Q: What does r2SCAN give for Sc$_2$IrCo in I4$_1$/amd (remark: doubtful: it includes the strain energy of another functional's geometry)?
A: The ΔE relative to the P4/mmm ordered structure (67% unlike pairs) is 6.389 meV/atom.